amorphous ternary oxide containing indium and zinc in a mole ratio of 1 to 1, O atom (bonded to 2 In and 2 Zn; 3.44 Å from the defect) at interstitial H (charge -1; as H on metal; nearest metals In at 1.8 Å, Zn at 2.3 Å, Zn at 2.6 Å, Zn at 2.7 Å and In at 3.2 Å) by DFT-r2SCAN (remark: such values missed their lab check; a learned potential made the glass; usually not the lowest form at this charge) => electric quadrupole coupling constant C_Q of the O-17 nucleus 2.86 MHz, quadrupolar asymmetry parameter ηQ 0.46
RhH(PF3)4 adsorbate on the RhAl(110) slab with mixed Al–Rh termination and a pre-existing adlayer of 1.7 CH3CH(CH2)CH3 units per nm², cell cross-section 1.77 nm^2 by rev-vdW-DF2 => longest rhodium-phosphorus bond length in the adsorbate 2.25 Å, longest fluorine-phosphorus bond length in the adsorbate 1.58 Å, d_Rh–H of the adsorbed species 1.62 Å
clean C54 TiSi2(001) surface, surface Ti atom (bonded to H and 8 Si, and to C of the adsorbate; 0.1 Å above the adsorbate-free surface's top heavy atom) beside intact adsorbed InMe3, adsorption density 0.64 nm⁻² by r2SCAN on r2SCAN+rVV10 geometries (remark: the thin slab distorts; the surface is metastable, as it has a lower form; at best metastable, as a reacted form is lower) => Ti Bader charge (ground state) 1.36 e, Bader charge of Ti with the core hole (hole charge included) 0.95 e
reaction Ni(Cp)* + H* → Ni* + CpH* on Al/Ni-terminated NiAl(110) by optB88-vdW//rev-vdW-DF2 (remark: the same calculation in rev-vdW-DF2 missed its lab check; the saddle is only one stage's, and another may be higher; DFT didn't follow the whole path) => activation energy relative to the separately adsorbed reactants 2.55 eV
the reaction Ru(CH3C(CH)CHC(CH2)CH3)(dmpd)* → Ru(dmpd)* + CH3C(CH)CHC(CH2)CH3* on Ru(0001), dmpd: 2,4-dimethylpentadienyl by rev-vdW-DF2 => ruthenium-carbon distance in the activated complex (bond being broken) 2.62 Å, ν‡ (magnitude of the imaginary frequency, fixed slab) 84 cm⁻¹, Q_ads^TS (Bader, net) -0.87 e, ΔZPE‡ (forward) 0.02 eV
a-InGaZnO4 (cooling rate 270 K/ps), O atom (bonded to 1 In, 1 Ga and 2 Zn at 1.83 to 2.50 Å), defect-free, melt-quenched sample 7 by HSE06 on r2SCAN geometries (remark: such values missed their lab check; a learned potential made the glass) => electric quadrupole coupling constant C_Q of the O-17 nucleus -3.69 MHz
bare monoclinic HfO2(-111), C atom (bonded to 2 H, C and Al; C-C 1.54 Å, C-Al 2.00 Å) of intact adsorbed AlEt3, coverage 0.76 per nm² by PBEsol ΔSCF on r2SCAN+rVV10 geometries (remark: its lab check passed, but had no case like this) => C 1s BE (vs. E_vac of the adsorbate-free surface, one-point calibration to experiment) 288.67 eV
acid dissociation [WO2(C3H2O4)(OH)(H2O)]⁻ ⇌ [WO2(C3H2O4)(OH)2]²⁻ + H⁺ in aqueous solution, ligand, in any protonation state: malonate by LC-ωPBE-D3(BJ)/SMD//B3LYP-D4 with no outer waters and a literature proton hydration energy (remark: the same calculation in ωB97M-V/SMD missed its lab check; the method's mean absolute error on like measurements is 4.1 log units) => acid dissociation constant (pKa) at 25 °C 6.6
gaseous SbHMe2, name: hydridodimethylantimony by binary-encounter-Bethe (BEB) theory on Hartree-Fock orbitals with an ωB97M-V threshold (remark: not checked against measurements) => total electron-impact ionization cross section Q_ion(10 eV) 0.357 Å², total electron-impact ionization cross section Q_ion(12 eV) 1.01 Å², total electron-impact ionization cross section Q_ion(15 eV) 2.36 Å², total electron-impact ionization cross section Q_ion(20 eV) 5.03 Å², total electron-impact ionization cross section Q_ion(30 eV) 8.52 Å², total electron-impact ionization cross section Q_ion(50 eV) 10.9 Å²
amorphous In-Ga-Zn oxide (In:Ga:Zn = 10:1:1), O atom (bonded to 2 Ga and 1 Zn; 2.21 Å from the defect) at interstitial H (charge -1; as a hydroxyl; nearest metals Ga at 2.4 Å, In at 2.4 Å, Zn at 2.6 Å, In at 2.8 Å and In at 3.1 Å) by LAK on r2SCAN geometries (remark: such values missed their lab check; a learned potential made the glass; metals trap two of the electrons, and in HSE06 such forms are almost never as stable as charge +1; includes a lasting rearrangement of the glass) => electric quadrupole coupling constant C_Q of the O-17 nucleus 4.14 MHz
surface decomposition of W(C2H4)* to W* + C2H4* over W(110) by harmonic transition-state theory on optB88-vdW//rev-vdW-DF2 (remark: the same calculation in rev-vdW-DF2 missed its lab check on barriers) => lg(k_fwd/s⁻¹) at 200 °C 9.3, lg(k_fwd/s⁻¹) at 300 °C 10.0, lg(k_fwd/s⁻¹) at 400 °C 10.5, log10 of the reverse rate constant in s⁻¹ at 300 °C, per site at unit coverages 8.6
the reactant complex of the gas-phase ligand exchange SiH3N(CH3)2 + Zn(C2H5)2 → SiH2(CH2CH3)(N(CH3)2) + ZnH(C2H5), singlet by PW6B95-D3(BJ)//ωB97X-D3(BJ) (remark: not checked against measurements) => H_rel (298 K, separated reactants as zero) -25.3 kJ/mol
ferroelectric o-phase (Pca21) Hf0.5Zr0.5O2 (001) layer between two grounded Ti-terminated TiN (111) contacts, 8 cation planes thick, ordered alloy, rock-salt TiN strained to fit the film, abrupt single-domain model, polarization counted from cubic fluorite, with 1/2 O removed for each outermost cation at its top interface, at the top electrode by TASK on r2SCAN+rVV10 geometries (remark: the same calculation in r2SCAN+rVV10 missed its lab check; includes any change in the interface's bonding) => n-type Schottky barrier for P away from the electrode relative to P toward it 0.47 eV
amorphous ternary oxide containing gallium and zinc in a mole ratio of 2 to 1, O atom (neighbours Ga at 1.84 Å (which has 3 O), Ga at 1.93 Å (5 O), Zn at 2.09 Å (4 O); 3.57 Å from the defect) at an O vacancy (charge +1; the missing O was bonded to 2 Ga and 2 Zn; nearest metals Ga at 2.2 Å, Ga at 2.3 Å, Zn at 2.4 Å, Zn at 2.6 Å and Ga at 3.5 Å) by DFT-r2SCAN (remark: not checked against measurements; a learned potential made the glass; this form is never the stable one in HSE06) => isotropic ¹⁷O hyperfine constant a_iso -54.0 MHz, principal ¹⁷O hyperfine coupling constant of smallest magnitude -33.3 MHz, intermediate-magnitude principal component of the oxygen-17 hyperfine interaction -33.4 MHz, ¹⁷O HFC tensor principal value of greatest magnitude -95.2 MHz
In/Ta co-doped tetragonal Hf0.5Zr0.5O2 (P42/nmc) with 6.25% In and 6.25% Ta on the cation sites, fully relaxed Hf14Zr14In2Ta2O64 supercell, one special quasi-random structure by DFT-PBEsol (remark: the same calculation in r2SCAN+rVV10 missed its lab check) => energy difference from the polar Pca2_1 phase, E − E(Pca2_1) 49.5 meV per formula unit
interstitial hydrogen in amorphous indium gallium zinc oxide (In:Ga:Zn = 2:2:1), In-bound H in charge state -1, bond length 1.75 Å, min. H···O separation 2.75 Å by DFT-r2SCAN (remark: a learned potential made the glass; this method's wavenumbers just missed their lab check) => maximum harmonic vibrational wavenumber of H 1660 cm⁻¹, Bader charge of H -0.38 e
gas-phase reaction HfCl3(NCO) → HfCl3 + NCO by CCSD(T)//PBE0-D3(BJ) (remark: not checked against measurements) => bond-breaking enthalpy at 298 K 519.6 kJ/mol
FCC Al symmetric tilt grain boundary (Σ33, rotation axis [1-10], GB plane (554)) by DFT-r2SCAN (remark: not checked against measurements) => work of separation 1.49 J m⁻²
the reaction CH2CNH* → CHCNH* + H* on Rh(111) by RPBE//rev-vdW-DF2 => activation barrier relative to the adsorbed reactant 0.74 eV, TS energy vs. gas-phase reactant -0.51 eV
the aqueous oxidation of the Si-Si bond of SiH(SiH3)2-SiH3 (a cluster model of silicon) by H2O2 with HF, 3 further explicit waters, etchant at 1 mol/L, its parts already together, multistep oxidation by PBE0-D3(BJ)/SMD//B3LYP-D4 (remark: this method missed its lab check) => ΔG(separated reactants → reactant complex) at 25 °C 29.8 kJ/mol, free energy of TS1 with respect to the isolated reactants at 25 °C (Si–O formation with 4 H transfers) 102.4 kJ/mol, free energy of the intermediate before bond cleavage with respect to the isolated reactants at 25 °C 97.5 kJ/mol, G(TS2) − G(separated reactants) at 25 °C (TS2: Si–O formation, Si–Si and O–O cleavage, 2 H transfers) 112.4 kJ/mol, free energy of the product complex with respect to the isolated reactants at 25 °C -433.2 kJ/mol
InP (F-43m) at a substitutional Si doping level of 6.1×10²⁰ cm⁻³ (P-site dopant fraction x = 3.12%), neutral dopant repeated periodically, cell clamped at the dopant-free r2SCAN+rVV10 lattice, SO coupling ignored by HSE06 on r2SCAN geometries (remark: this method missed its lab check) => increase in the optical gap ΔEg,opt (undoped host, rigid bands, equal hole density) 0.337 eV, rigid-band optical mass of the undoped host at the same hole density 0.496 m_0, unscreened free-carrier plasma energy from rigid emptying of the undoped host's valence bands to the same hole concentration 1.31 eV
hydrogenated amorphous silicon carbon nitride (SiCN:H) with 21 at.% H (model composition Si46N32C26H28), one Ar atom, TS at the diffusion bottleneck of one supercell, ring containing 9 Si, 4 C and 5 N, centred 1.34 Å from the nearest atom of the undistorted network, closest approach Ar···H 2.05 Å by r2SCAN+rVV10 (remark: the glass is a bond-switching model) => highest harmonic vibrational wavenumber of the guest in the rigid glass 270 cm⁻¹, harmonic wavenumber ν̃ of the 2nd highest guest mode in a rigid glass matrix 210 cm⁻¹
zinc-blende-type GaN alloyed with Zn and Ta at cation fractions of 16.7% and 8.33%, respectively, fully relaxed Ga36Zn8Ta4N48 supercell, one special quasi-random structure by r2SCAN+rVV10 => effective coordination number of Ga 3.9, mean Ga bond length 1.944 Å, effective coordination number of Ta 4.0, mean Ta bond length 1.943 Å, effective coordination number of Zn 3.8, mean Zn bond length 2.013 Å
Ti(N(CH3)2)Cl2 adsorbate on the (N,Ti)-terminated TiN(100) slab by rev-vdW-DF2 => shortest Ti–N bond length between adsorbate and surface 1.95 Å, d_min(Ti_ads-Ti_surf) 2.75 Å, shortest N–Ti bond length between adsorbate and surface 2.26 Å, shortest Cl–Ti bond length between adsorbate and surface 2.70 Å, d_Ti–N of the adsorbed species 2.02 Å, d_C–N of the adsorbed species 1.47 Å
O-O dimer formed by self-trapped holes (peroxide, defect charge +2) in an amorphous oxide with cation ratio In:Ga:Zn = 1:3:6, Fermi level at the conduction band minimum, against the perfect film by DFT-HSE06 (remark: a learned potential made the glass; not checked against measurements, and a related check on crystals missed) => standard deviation over sites at the top of the valence band of the formation energy (charge +2) 0.44 eV
cleavage of the HfO–I bond in gas-phase HfOI by PBE0-D3(BJ)//ωB97X-D3(BJ) (remark: not checked against measurements) => 0 K bond dissociation energy 2.99 eV
gas-phase dissociative ionization e⁻ + GaMe(OH2) → GaMe + H2O⁺ + 2 e⁻ by ωB97M-V//ωB97X-D3(BJ) (remark: not checked against measurements) => thermochemical threshold at 0 K 12.68 eV
individual Li atom on a free-standing 1H-WSe2 monolayer in which O occupies one Se site of the upper Se plane, as-landed position, atom supplied from below by r2SCAN+rVV10 (remark: this method missed its lab check) => atom height above the monolayer mid-plane -3.17 Å
near-interface Si dangling bond (back bonds: 2 Si, 1 O) in a HfO2/SiO2/Si(001) stack, 0.6 Å into the Si from interface 1, the upper (001) face of Si against SiO2, total charge 0, reaction: Si-H + HCl → Si-Cl + H2 by r2SCAN+rVV10 (remark: one path at one site in one model; the products have a lower arrangement; not checked against measurements) => back-reaction barrier, Eb,rev 1.94 eV, reaction energy (negative = exothermic) 0.65 eV
OSG (SiCOH) with two methyl groups per three Si atoms (modeled as Si27C18O45H54), reaction Si-O + H2O → Si-OH + H-O of one molecule with one Si-O bond, one representative site, d(Si–O) = 1.62 Å, ∠Si–O–Si = 150°, attacked Si bound to 3 O + 1 C, leaving O to 2 Si by PBE0-D3(BJ) on r2SCAN+rVV10 geometries (remark: the glass is a bond-switching model) => computed zone-center band gap of the bare supercell before adding the molecule 7.91 eV, computed zone-center band gap of the supercell with the intact molecule next to the reaction site 7.66 eV, computed Eg (Γ point, TS) 7.49 eV, computed cell bandgap at the Γ point after the reaction 7.89 eV
silicon (100) (clean p(2×2) buckled-dimer starting surface, added fluorine coverage 13.5 nm⁻²), one impact of a neutral 25 eV Ar atom, incidence along the surface normal, impact parameter 0.72 Å with respect to F at height 1.0 Å and 1.81 Å with respect to Si at depth 0.2 Å, surface temperature 0 K, depth counted downward from the top host atom by r2SCAN molecular dynamics (remark: one trajectory, not a mean) => slab kinetic energy at 41 fs 10.66 eV, slab kinetic energy at 55.1 fs 12.01 eV, slab kinetic energy at 105 fs 6.86 eV, slab kinetic energy at 158.2 fs 9.50 eV, slab kinetic energy at 185.2 fs 9.19 eV, slab kinetic energy at 238.8 fs 9.93 eV
a-In–Ga–Zn–O with cation ratio In:Ga:Zn = 1:2:1, In atom (bonded to 5 O; 3.01 Å from the defect) at an O vacancy holding two H (charge 0; as two H on metals; the missing O was bonded to 1 Ga and 3 Zn; nearest metals Zn at 1.7 Å, Zn at 1.9 Å, Zn at 1.9 Å, Ga at 2.4 Å and In at 3.5 Å) by DFT-r2SCAN (remark: not checked against measurements; a learned potential made the glass; includes a lasting rearrangement of the glass; with the core hole its sign may differ) => In 1s binding energy shift in the initial-state approximation, relative to the In mean in the pristine film 0.02 eV, In 1s binding energy shift in the initial-state approximation, relative to the same atom without the defect 0.07 eV